DFT results

clean Al(111), band of the C-C stretch of CH2 bonded to C and Ru (mixed with the C-C stretch of CH3 bonded to C; one mode per cell) at the reacting site after the step Ru(dmbd)(CO)3 → Ru(dmbd)(CO)2* + CO* (dmbd = 2,3-dimethylbutadiene), A_cell = 1.1 nm² by rev-vdW-DF2 (remark: the product may have lower forms) => mean length of the stretching bonds 1.436 Å
α-cristobalite SiO2(101) with 4.9 single silanols per nm², band of the Mo-O stretch of O bonded to Mo (the lower in wavenumber of 2 such; one mode per cell) at the reacting site after the step O-SiMe3* + MoO2Cl2 → O-MoO2Cl* + SiMe3Cl (earlier: SiMe3(NMe2) binds at O-H and loses NMe2 as HNMe2), 1.6 nm² cell by PBEsol (remark: the product may have lower forms) => mean length of the stretching bonds 1.702 Å
hydroxylated m-HfO2(001) with 7.6 bridging OH/nm², band of the Hf-Cl stretch of Cl bonded to two Hf (one mode per cell) at the reacting site after the step O-H* + HfCl4 → O-HfCl3* + HCl, A_cell = 1.1 nm² by PBEsol (remark: the product may have lower forms) => mean length of the stretching bonds 2.428 Å
hydroxylated α-Al2O3(0001) surface with 15.3 bridging OH groups per nm², band of the C-C stretch of CH2 bonded to C and Si (mixed with the rock of CH3 bonded to C; the higher in wavenumber of 2 such; one mode per cell) at the reacting site after the step O-H* + Si(nPr)Cl3 → O-Si(nPr)Cl2* + HCl, A_cell = 1.4 nm² by rev-vdW-DF2 (remark: the product may have lower forms) => mean length of the stretching bonds 1.537 Å
clean p(2×2)-reconstructed Si(100) surface with asymmetric dimers, band of the Si-Cl stretch of Cl bonded to Si (one mode per cell) at the reacting site after the step HfCl4 → HfCl3* + Cl*, A_cell = 1.2 nm² by PBEsol (remark: the product may have lower forms) => mean length of the stretching bonds 2.078 Å
Si0.5Ge0.5(100)-(2×1), with one H on each dimer atom, band of the N-C stretch of CH2 bonded to C and N (mixed with the N-C stretch of CH3 bonded to N; the higher in wavenumber of 2 such; 3 modes per cell) at the reacting site after the step Si-H* + Hf(NEtMe)4 → Si-Hf(NEtMe)3* + HNEtMe, 1.2 nm² cell by r2SCAN+rVV10 (remark: one random arrangement of the alloy; the product may have lower forms) => mean length of the stretching bonds 1.453 Å, Cartesian force constant between the bond's two atoms (along the bond) 19.1 eV/Å², share of the named motion in the band 40 %
clean Ir(111), band of the Ru-O stretch of O bonded to Ru (one mode per cell) at the reacting site after the step RuO4 → RuO3* + O*, A_cell = 1.0 nm² by PBEsol (remark: the product may have lower forms) => mean length of the stretching bonds 1.673 Å
OH-terminated amorphous InGaZnO4 (6.9 OH nm⁻²), band of the Ga-O stretch of O bonded to Al, Ga and In (mixed with the symmetric In-O stretch of O bonded to Al, Ga and In; one mode per cell) at the reacting site after the step O-H* + O-AlMe2* → (O)2AlMe* + CH4 (earlier: AlMe3 monomer binds at O-H and loses Me as CH4), A_cell = 1.2 nm² by rev-vdW-DF2 (remark: one small patch, and a learned potential made the glass; the product may have lower forms) => mean length of the stretching bonds 1.923 Å
β-Si3N4(0001) with 6.0 NH2 and 6.0 NH per nm², band of the N-H stretch of weakly hydrogen-bonded NH bonded to Hf and Si (one mode per cell) at the reacting site before the step N-Hf(NH2)(NEtMe)2* + NH3 → N-Hf(NH2)2(NEtMe)* + HNEtMe (earlier: Hf(NEtMe)4 binds at N-H and loses NEtMe as HNEtMe, then NH3 replaces the grafted group's NEtMe with NH2, releasing HNEtMe), 1.5 nm² cell by r2SCAN+rVV10 => mean length of the stretching bonds 1.014 Å, Cartesian force constant between the bond's two atoms (along the bond) 41.3 eV/Å², hydrogen-bond length from H to N 2.45 Å
Ru(0001) with 0.25 ML of O in hcp hollows, (2×2), band of the antisymmetric Pt-C stretch of CH3 bonded to Pt (mixed with the skeletal bend at CH bonded to two C and Pt; 3 modes per cell) at the reacting site after the step Pt(MeCp)Me3 → C9H15Pt* + H* (Pt(MeCp)Me3 dissociates at a C-H bond of the ring's methyl), A_cell = 1.0 nm² by PBEsol (remark: the product may have lower forms) => mean length of the stretching bonds 2.049 Å
clean Mo(110), band of the symmetric C-H stretch of CH3 bonded to three Mo (one mode per cell) at the reacting site before the step Me* + H* → CH4 (earlier: CH4 dissociates at a bond to H), A_cell = 1.1 nm² by r2SCAN+rVV10 => mean length of the stretching bonds 1.120 Å, Cartesian force constant between the bond's two atoms (along the bond) 23.9 eV/Å²
Ge(100)-(2×1), with one SH and one H on each dimer, and every SH on the same side of the row, band of the Ge-S stretch of S bonded to Ge and Hf (mixed with the Hf-S stretch of S bonded to Ge and Hf; one mode per cell) at the reacting site after the step S-H* + HfCl4 → S-HfCl3* + HCl, 1.3 nm² cell by PBEsol (remark: the product may have lower forms) => mean length of the stretching bonds 2.244 Å
clean Si0.25Ge0.75(001) (2 × 1), band of the Si-H stretch of SiH bonded to two Ge and Si (one mode per cell) at the reacting site after the step AsH3(g) → AsH2* + H* (at the two atoms of one dimer (bare Si and bare Si)), A_cell = 2.5 nm² by rev-vdW-DF2 (remark: the product may have lower forms) => mean length of the stretching bonds 1.506 Å
fluorinated β-Ga2O3(010), with 2.9 terminal F and 8.7 bridging F per nm², band of the antisymmetric Ga-F stretch of F bonded to two Ga (4 modes per cell), 1.4 nm² cell by rev-vdW-DF2 => mean length of the stretching bonds 1.867 Å
bare Rh(111), band of the Hf-Cl stretch of Cl bonded to Hf (one mode per cell) at the reacting site after the step HfCl4 → HfCl3* + Cl*, 1.0 nm² cell by r2SCAN+rVV10 (remark: the product may have lower forms) => mean length of the stretching bonds 2.332 Å
bare Ta(110), band of the symmetric Ta-C stretch of CH bonded to two C and two Ta (the lower in wavenumber of 2 such; 2 modes per cell) at the reacting site after the step RuCp2 → Ru(C5H5)* + C5H5*, 1.2 nm² cell by PBEsol (remark: the product may have lower forms) => mean length of the stretching bonds 2.397 Å